Simulation summary

Task: estimate the r²SCAN result for La5Pt14B6 (P4/mmm).
Answer: formation energy from the elements -0.8 eV/atom

Task: estimate the HSE result for Cs4AuI3 (P4/mmm).
Answer: calculated Eg (direct) 3.37 eV

Task: estimate the r²SCAN+rVV10 result for BaIn2Se4 (Pnma).
Answer: density ρ 6.06 g cm⁻³, decomposition energy (negative if stable) 41 meV/atom and atomisation energy per atom 3.83 eV/atom

Q: What does the study of doping limits (r²SCAN, against HSE06's band edges) give for Cu3Mg2TaO6 (#12)?
A: The p-type Fermi-level pinning energy above the valence-band maximum is -0.41 eV and the n-type dopability limit below the conduction-band minimum (CBM) is 1.30 eV.

Task: estimate the r²SCAN result for Pb3Hf2O10 (Pbcn) (remark: no self-trapped carrier was found).
Answer: electron self-trapping energy 0.00 eV

Q: What does r²SCAN give for the (001) surface of NbV3C2 (Imma)?
A: The γ_surf is 3.0 J m⁻².

Task: estimate the r²SCAN+rVV10 result for Zr4O6(OH)4·H2O (#15).
Answer: STH binding energy 1.25 eV, self-trapped hole (STH) level above Ev 2.98 eV and O-site self-trapped hole (STH) level above the valence band edge 2.98 eV

Q: What does HSEsol give for Pt7IrO15F (#146)?
A: The cell volume per atom is 10 Å3/atom.

Q: What does the study of a defect (r²SCAN, against HSE06's band edges) give for a H interstitial defect (H_i) in NaSn2I5 (#55)?
A: The energy of formation of the defect with the Fermi energy at the gap centre, in the growth limit that favours it is 1.54 eV.

Q: What does r²SCAN give for TiTa2CN2 (#186)?
A: The density ρ is 11.92 g cm⁻³, the atomisation energy per atom is 7.61 eV/atom and the electronic DOS g(EF) is 0.071 per eV per atom.

Task: estimate the r²SCAN result for Ruddlesden–Popper Sr4V3O10 (remark: the magnetic order is undecided).
Answer: maximum on-site magnetic moment 0.86 μ_B and abs((N_↑ − N_↓)/(N_↑ + N_↓)) at EF 98 %

Task: estimate the r²SCAN result for BaZrP2 (#59).
Answer: modulus of rigidity (G) 26 GPa and Young's modulus 67 GPa

Task: estimate the r²SCAN result for CaAlBO4 (#82).
Answer: net spin moment 0.0 μ_B/atom

Q: What does r²SCAN+rVV10 give for YHfTe4 (P2/m)?
A: The cell volume per atom is 33 Å3/atom.

Q: What does r²SCAN+rVV10 give for TaS (#166)?
A: The density ρ is 9.29 g cm⁻³, the decomposition energy (negative if stable) is 125 meV/atom, the atomisation energy per atom is 6.65 eV/atom and the electronic DOS g(EF) is 0.25 per eV per atom.
Experiment gives TaS (phase not stated) a density of 9.2 g/cm³.

Q: What does TDDFT on the F centre (PBE0, in an embedded cluster) give for LiF (P63/mmc)?
A: The mean F-center absorption energy (TDDFT) is 5.34 eV, the photon energy hν of the lowest F-centre band component (TDDFT) is 5.22 eV and the energy splitting ΔE of the F center's optical absorption band in TDDFT is 0.18 eV.